## SiHMe(OEt)2 adsorbed on hydroxylated α-Al2O3(0001), with 15.3 bridging OH per nm², molecular adsorption, coverage 0.73 nm⁻²
r2SCAN+rVV10 results
slab deformation energy: 0.05 eV
adsorbate deformation energy: 0.06 eV
E_int between the deformed adsorbate and surface: -1.17 eV
change in nonlocal dispersion energy on adsorption: -0.52 eV

## atomic H adsorbed on fluorinated monoclinic HfO2(-111), with 18.3 F per nm², areal density of adsorbates: 0.76 nm⁻²
r2SCAN+rVV10 results
remark: the surface is metastable, as it has a lower form; a bond of the surface opens
slab deformation energy: 2.32 eV
E_int between the deformed adsorbate and surface: -2.98 eV
change in nonlocal dispersion energy on adsorption: -0.03 eV
ΔZPVE upon adsorption: 0.27 eV
harmonic wavenumber of the highest-frequency adsorbate mode: 2228 cm-1

## Ta(NMe2)5 adsorbed on β-Si3N4(0001) with 6.0 OH and 6.0 NH per nm², molecular adsorption, coverage 0.67 nm⁻²
r2SCAN+rVV10 results
remark: the surface is metastable, as it has a lower form; at best metastable, as a reacted form is lower in r2SCAN+rVV10
slab deformation energy: 0.37 eV
adsorbate deformation energy: 0.37 eV
E_int between the deformed adsorbate and surface: -1.62 eV
change in nonlocal dispersion energy on adsorption: -0.66 eV

## thiophene adsorbed on bare monoclinic WO3(001), molecular adsorption, coverage 0.92 nm⁻²
r2SCAN+rVV10 results
slab deformation energy: 0.10 eV
adsorbate deformation energy: 0.01 eV
E_int between the deformed adsorbate and surface: -0.92 eV
change in nonlocal dispersion energy on adsorption: -0.39 eV

## dicobalt hexacarbonyl tert-butylacetylene adsorbed on Si(100)-(2×1), with one H on each dimer atom, molecular adsorption, coverage 0.42 nm⁻²
r2SCAN+rVV10 results
slab deformation energy: 0.01 eV
adsorbate deformation energy: 0.03 eV
E_int between the deformed adsorbate and surface: -0.63 eV
change in nonlocal dispersion energy on adsorption: -0.51 eV

## clean Si-Co-Si trilayer-terminated CoSi2(111) with adsorbed SiF2, molecular adsorption, coverage 0.91 nm⁻²
r2SCAN+rVV10 results
slab deformation energy: 0.16 eV
adsorbate deformation energy: 0.01 eV
E_int between the deformed adsorbate and surface: -2.93 eV
change in nonlocal dispersion energy on adsorption: -0.22 eV
ΔZPVE upon adsorption: 0.06 eV
harmonic wavenumber of the highest-frequency adsorbate mode: 911 cm-1

## MeSH adsorbed on bare Ge(100), with buckled dimers (p(2×2)), molecular adsorption, coverage 0.78 nm⁻²
r2SCAN+rVV10 results
slab deformation energy: 0.10 eV
adsorbate deformation energy: 0.01 eV
E_int between the deformed adsorbate and surface: -1.22 eV
change in nonlocal dispersion energy on adsorption: -0.23 eV
ΔZPVE upon adsorption: 0.05 eV
harmonic wavenumber of the highest-frequency adsorbate mode: 3152 cm-1

## MeSH adsorbed on amorphous SiO2 with 4.1 OH per nm², molecular adsorption, coverage 0.69 nm⁻²
r2SCAN+rVV10 results
remark: one small patch, and a learned potential made the glass; the surface is metastable, as it has a lower form
slab deformation energy: 0.11 eV
adsorbate deformation energy: 0.00 eV
E_int between the deformed adsorbate and surface: -0.76 eV
change in nonlocal dispersion energy on adsorption: -0.22 eV
ΔZPVE upon adsorption: 0.04 eV
harmonic wavenumber of the highest-frequency adsorbate mode: 3158 cm-1

## MoCl5 on the bare MgO(100) surface, molecular adsorption, coverage 0.71 nm⁻²
r2SCAN+rVV10 results
remark: a bond of the surface opens
slab deformation energy: 2.06 eV
adsorbate deformation energy: 1.35 eV
E_int between the deformed adsorbate and surface: -6.28 eV
change in nonlocal dispersion energy on adsorption: -0.51 eV
ΔZPVE upon adsorption: 0.03 eV
harmonic wavenumber of the highest-frequency adsorbate mode: 656 cm-1

## BuSH adsorbed on bare cubic TaN(100), distorted, molecular adsorption, coverage 0.65 nm⁻²
r2SCAN+rVV10 results
remark: the thin slab distorts; the surface is metastable, as it has a lower form
slab deformation energy: 0.14 eV
adsorbate deformation energy: 0.05 eV
E_int between the deformed adsorbate and surface: -1.57 eV
change in nonlocal dispersion energy on adsorption: -0.54 eV

## CoCp(CO)2 adsorbed on bare Ni(111), molecular adsorption, coverage 1.20 nm⁻²
r2SCAN+rVV10 results
slab deformation energy: 0.33 eV
adsorbate deformation energy: 2.43 eV
E_int between the deformed adsorbate and surface: -5.58 eV
change in nonlocal dispersion energy on adsorption: -0.83 eV

## BMe3 adsorbed on bare Cu(111), molecular adsorption, coverage 1.14 nm⁻²
r2SCAN+rVV10 results
slab deformation energy: 0.00 eV
adsorbate deformation energy: 0.03 eV
E_int between the deformed adsorbate and surface: -0.52 eV
change in nonlocal dispersion energy on adsorption: -0.36 eV

## C2H6 on AlN(0001) with the top Al atoms 75% NH2- and 25% NH3-covered, molecular adsorption, coverage 1.00 nm⁻²
r2SCAN+rVV10 results
remark: the slab has an unscreened polarization field
slab deformation energy: 0.00 eV
adsorbate deformation energy: 0.00 eV
E_int between the deformed adsorbate and surface: -0.21 eV
change in nonlocal dispersion energy on adsorption: -0.14 eV

## HNMe2 adsorbed on bare bixbyite Y2O3(111), molecular adsorption, coverage 0.52 nm⁻²
r2SCAN+rVV10 results
slab deformation energy: 0.06 eV
adsorbate deformation energy: 0.02 eV
E_int between the deformed adsorbate and surface: -1.33 eV
change in nonlocal dispersion energy on adsorption: -0.26 eV

## BCl3 adsorbed on the hydrogen-terminated Si0.5Ge0.5(100) surface with a (2×1) dimer reconstruction and a single H on each dimer atom, molecular adsorption, coverage 0.82 nm⁻²
r2SCAN+rVV10 results
remark: one random arrangement of the alloy
slab deformation energy: 0.01 eV
adsorbate deformation energy: 0.00 eV
E_int between the deformed adsorbate and surface: -0.30 eV
change in nonlocal dispersion energy on adsorption: -0.22 eV
ΔZPVE upon adsorption: 0.01 eV
harmonic wavenumber of the highest-frequency adsorbate mode: 946 cm-1

## Mo(CO)6 on the bare InP(110) surface, molecular adsorption, coverage 0.68 nm⁻²
r2SCAN+rVV10 results
slab deformation energy: 0.01 eV
adsorbate deformation energy: 0.02 eV
E_int between the deformed adsorbate and surface: -0.67 eV
change in nonlocal dispersion energy on adsorption: -0.37 eV

## SiMe3(NHSiMe3) adsorbed on TiN(111), with a full layer of O in the places of the next N, molecular adsorption, coverage 0.68 nm⁻²
r2SCAN+rVV10 results
remark: an idealized termination; a bond of the surface opens
slab deformation energy: 1.51 eV
adsorbate deformation energy: 0.57 eV
E_int between the deformed adsorbate and surface: -3.21 eV
change in nonlocal dispersion energy on adsorption: -0.54 eV

## Pt(MeCp)Me3 adsorbed on amorphous InGaZnO4 with 6.9 OH per nm², coverage 0.86 per nm², intact
r2SCAN+rVV10 results
remark: one small patch, and a learned potential made the glass; the surface is metastable, as it has a lower form
slab deformation energy: 0.11 eV
adsorbate deformation energy: 0.05 eV
E_int between the deformed adsorbate and surface: -1.09 eV
change in nonlocal dispersion energy on adsorption: -0.54 eV

## benzotriazole adsorbed on bare β-Mo2N(001), molecular adsorption, coverage 0.69 nm⁻²
r2SCAN+rVV10 results
remark: the surface is metastable, as it has a lower form
slab deformation energy: 0.81 eV
adsorbate deformation energy: 2.03 eV
E_int between the deformed adsorbate and surface: -6.04 eV
change in nonlocal dispersion energy on adsorption: -0.87 eV

## 1,2,4-triazole adsorbed on W(110), with half a layer of O in threefold hollows (2×1), molecular adsorption, coverage 0.88 nm⁻²
r2SCAN+rVV10 results
remark: at best metastable, as a reacted form is lower in r2SCAN+rVV10
slab deformation energy: 0.30 eV
adsorbate deformation energy: 0.05 eV
E_int between the deformed adsorbate and surface: -1.70 eV
change in nonlocal dispersion energy on adsorption: -0.37 eV

## CH4 on F-terminated wurtzite ZnO(10-10), 11.9 F per nm², molecular adsorption, coverage 0.75 nm⁻²
r2SCAN+rVV10 results
remark: the surface is metastable, as it has a lower form
slab deformation energy: 0.01 eV
adsorbate deformation energy: 0.00 eV
E_int between the deformed adsorbate and surface: -0.23 eV
change in nonlocal dispersion energy on adsorption: -0.13 eV
ΔZPVE upon adsorption: 0.03 eV
harmonic wavenumber of the highest-frequency adsorbate mode: 3152 cm-1

## HNMe2 adsorbed on bare β-Ga2O3(010), molecular adsorption, coverage 0.73 nm⁻²
r2SCAN+rVV10 results
remark: the surface is metastable, as it has a lower form
slab deformation energy: 0.41 eV
adsorbate deformation energy: 0.08 eV
E_int between the deformed adsorbate and surface: -2.82 eV
change in nonlocal dispersion energy on adsorption: -0.29 eV

## 3-hexyne adsorbed on Co(0001), with a full layer of H in fcc hollows, coverage 1.19 per nm², intact
r2SCAN+rVV10 results
remark: at best metastable, as a reacted form is lower in r2SCAN+rVV10
slab deformation energy: 1.35 eV
adsorbate deformation energy: 2.72 eV
E_int between the deformed adsorbate and surface: -4.72 eV
change in nonlocal dispersion energy on adsorption: -0.63 eV

## COS(ads) on clean Ru(0001), molecular adsorption, coverage 0.99 nm⁻²
r2SCAN+rVV10 results
remark: at best metastable, as a reacted form is lower in r2SCAN+rVV10
slab deformation energy: 0.06 eV
adsorbate deformation energy: 0.03 eV
E_int between the deformed adsorbate and surface: -0.87 eV
change in nonlocal dispersion energy on adsorption: -0.29 eV
ΔZPVE upon adsorption: 0.00 eV
harmonic wavenumber of the highest-frequency adsorbate mode: 2058 cm-1

## O3 adsorbate on a substrate-free WS2 monolayer, molecular adsorption, coverage 0.72 nm⁻²
r2SCAN+rVV10 results
slab deformation energy: 0.00 eV
adsorbate deformation energy: 0.01 eV
E_int between the deformed adsorbate and surface: -0.29 eV
change in nonlocal dispersion energy on adsorption: -0.14 eV
ΔZPVE upon adsorption: 0.02 eV
harmonic wavenumber of the highest-frequency adsorbate mode: 1164 cm-1

## WOCl4/anatase-TiO2(101), clean surface, molecular adsorption, coverage 0.86 nm⁻²
r2SCAN+rVV10 results
remark: partly dissociated, with a bond stretched by over 18%; at best metastable, as a reacted form is lower in r2SCAN+rVV10
slab deformation energy: 1.98 eV
adsorbate deformation energy: 2.64 eV
E_int between the deformed adsorbate and surface: -6.38 eV
change in nonlocal dispersion energy on adsorption: -0.57 eV
ΔZPVE upon adsorption: 0.02 eV
harmonic wavenumber of the highest-frequency adsorbate mode: 1031 cm-1

## SiMe3(NHSiMe3) adsorbed on hydroxylated monoclinic ZrO2(-111), with 4.5 bridging OH per nm², molecular adsorption, coverage 0.75 nm⁻²
r2SCAN+rVV10 results
remark: a bond of the surface opens
slab deformation energy: 0.42 eV
adsorbate deformation energy: 0.65 eV
E_int between the deformed adsorbate and surface: -2.20 eV
change in nonlocal dispersion energy on adsorption: -0.72 eV

## CF2 adsorbed on bare Ti(0001), coverage 0.84 per nm², intact
r2SCAN+rVV10 results
remark: the slab's magnetism is unchecked; the slab's magnetism is probably much exaggerated; at best metastable, as a reacted form is lower in r2SCAN+rVV10
slab deformation energy: 0.16 eV
adsorbate deformation energy: 0.74 eV
E_int between the deformed adsorbate and surface: -4.10 eV
change in nonlocal dispersion energy on adsorption: -0.20 eV
ΔZPVE upon adsorption: 0.02 eV
harmonic wavenumber of the highest-frequency adsorbate mode: 783 cm-1

## SiHMe3 adsorbed on bare bixbyite In2O3(111), molecular adsorption, coverage 0.56 nm⁻²
r2SCAN+rVV10 results
remark: at best metastable, as a reacted form is lower in r2SCAN+rVV10
slab deformation energy: 0.04 eV
adsorbate deformation energy: 0.05 eV
E_int between the deformed adsorbate and surface: -0.92 eV
change in nonlocal dispersion energy on adsorption: -0.36 eV

## (1,5-cyclooctadiene)(ethylcyclopentadienyl)iridium adsorbed on bare Ir(111), molecular adsorption, coverage 0.63 nm⁻²
r2SCAN+rVV10 results
slab deformation energy: 0.02 eV
adsorbate deformation energy: 0.11 eV
E_int between the deformed adsorbate and surface: -1.71 eV
change in nonlocal dispersion energy on adsorption: -1.06 eV

## O3 adsorbed on bare Pd(111), coverage 0.95 per nm², intact
r2SCAN+rVV10 results
remark: at best metastable, as a reacted form is lower in r2SCAN+rVV10
slab deformation energy: 0.07 eV
adsorbate deformation energy: 0.84 eV
E_int between the deformed adsorbate and surface: -3.20 eV
change in nonlocal dispersion energy on adsorption: -0.27 eV
ΔZPVE upon adsorption: 0.02 eV
harmonic wavenumber of the highest-frequency adsorbate mode: 823 cm-1

## atomic Cl adsorbed on bare ZrN(100), coverage 0.73 per nm²
r2SCAN+rVV10 results
remark: the program warned about an electronic state
slab deformation energy: 0.33 eV
E_int between the deformed adsorbate and surface: -5.24 eV
change in nonlocal dispersion energy on adsorption: -0.09 eV
ΔZPVE upon adsorption: 0.02 eV
harmonic wavenumber of the highest-frequency adsorbate mode: 289 cm-1